{"compound": "Pb(111) on YVO4(110) (zircon structure)", "method": "r2SCAN+rVV10 with HSE06 band edges", "electron Schottky barrier [eV]": 0.33}
{"compound": "La3Sn7 deposited on 3C-SiC(100)", "method": "r2SCAN with HSE06 band edges", "remark": "this method failed its lab check", "electron Schottky barrier [eV]": 0.39, "hole Schottky barrier [eV]": 1.83}
{"compound": "Au2Ga deposited on ZnO(0001)", "method": "r2SCAN with HSE06 band edges", "remark": "this method failed its lab check", "electron Schottky barrier [eV]": 0.22, "hole Schottky barrier [eV]": 2.28}
{"compound": "cubic DyH2(111)/tetragonal MgF2(100)", "method": "r2SCAN+rVV10 with HSE06 band edges", "remark": "this method failed a lab check: a barrier's change between two metals on one substrate; 4f levels left out", "electron Schottky barrier [eV]": 1.57, "hole Schottky barrier [eV]": 8.06}
{"compound": "Zr2Si deposited on GaN(000-1)", "method": "r2SCAN with HSE06 band edges", "remark": "this method failed its lab check", "electron Schottky barrier [eV]": 1.56, "hole Schottky barrier [eV]": 1.59}
{"compound": "VZn3 deposited on α-Ga2O3(11-20)", "method": "r2SCAN with HSE06 band edges", "remark": "this method failed its lab check", "electron Schottky barrier [eV]": 0.74, "hole Schottky barrier [eV]": 3.89}
{"compound": "orthorhombic Ag3Sn(001)/tetragonal CdZnTe2(001) [zincblende (100)]", "method": "r2SCAN+rVV10 with HSE06 band edges", "remark": "this method failed a lab check: a barrier's change between two metals on one substrate", "electron Schottky barrier [eV]": 0.86, "hole Schottky barrier [eV]": 0.67}
{"compound": "BaSi on Si(110), with segregated W", "method": "r2SCAN with HSE06 band edges", "remark": "this method failed its lab check", "electron Schottky barrier [eV]": 0.55, "hole Schottky barrier [eV]": 0.57}